formula, symmetry, functional, V/N [Å^3/atom]
LaLuAl2O6, R3, CHGNet 0.3.0 (machine-learned potential), 10.8